First-principles data

r²SCAN gives orthorhombic CsPbBr3 (space group Pnma, No. 62) (-0.5% equibiaxial strain in (010)) a longest Pb bond length in the first coordination shell of 3.231 angstrom and a strain component in the direction normal to (010) of 0.419 %. HSE06+D3 gives orthorhombic PbO a longest Pb bond length in the first coordination shell of 2.463 angstrom. r²SCAN gives Pb3SeTe2 (space group Cmmm, No. 65) (at a pressure of 2 GPa) a longest Pb bond length in the first coordination shell of 3.808 angstrom and a volumetric change of -4.102 %. r2SCAN+D3(BJ) predicts that Pb4H6Cl10Si4 (space group P-1, No. 2) has a longest Pb bond length in the first coordination shell of 1.775 angstrom. r2SCAN+rVV10 gives Pb5GeO8 (space group P-1) (+1% biaxial strain in the (001) plane) a longest Pb bond length in the first coordination shell of 2.503 angstrom and a strain component in the direction normal to (001) of -1.098 %. r2SCAN+rVV10 predicts that PbSnSe2 (space group Amm2, No. 38) (-1% [010] uniaxial strain) has a longest Pb bond length in the first coordination shell of 3.048 angstrom and a strain averaged over the two transverse directions of 0.296 %. HSE predicts that Pb2SnS3 (space group Pmmn, No. 59) (+1% equibiaxial strain in (001)) (remark: doubtful: two programs disagree under PBEsol) has a longest Pb bond length in the first coordination shell of 3.356 angstrom. HSE predicts that Pb3O4 (space group Pbam, No. 55) has a longest Pb bond length in the first coordination shell of 3.202 angstrom. HSE predicts that Pb5HgS6 (space group C2/m, No. 12) (+1.6% equibiaxial strain in (001)) has a longest Pb bond length in the first coordination shell of 3.197 angstrom and a strain component in the direction normal to (001) of -1.650 %. r2SCAN+rVV10 gives PbS (space group Cmcm, No. 63) (at a pressure of 4 GPa) a longest Pb bond length in the first coordination shell of 2.921 angstrom and a volumetric change of -7.603 %. HSE predicts that PbZrO3 (space group P21/m, No. 11) (+2.4% [010] uniaxial strain) has a longest Pb bond length in the first coordination shell of 2.338 angstrom and a strain averaged over the two transverse directions of -0.533 %. r²SCAN predicts that CdPb2ZnO4 (space group Imm2, No. 44) (at a pressure of 5 GPa) has a longest Pb bond length in the first coordination shell of 2.319 angstrom and a volumetric change of -16.18 %. r²SCAN gives PbO2 (space group Pnma, No. 62) (+1% [010] uniaxial strain) a longest Pb bond length in the first coordination shell of 2.329 angstrom and a strain averaged over the two transverse directions of -0.351 %. r²SCAN predicts that Ba4PbSeI2 (space group P2/m) (-1.5% biaxial strain in the (001) plane) has a longest Pb bond length in the first coordination shell of 3.383 angstrom and a strain component in the direction normal to (001) of 1.435 %. r²SCAN gives Pb4GaTaO8 (space group Cmmm, No. 65) (at a pressure of 6 GPa) a longest Pb bond length in the first coordination shell of 2.752 angstrom and a volumetric change of -3.850 %. r²SCAN predicts that PbSi5 (space group Fmm2, No. 42) (at a pressure of 1 GPa) has a longest Pb bond length in the first coordination shell of 2.680 angstrom and a volumetric change of -1.366 %.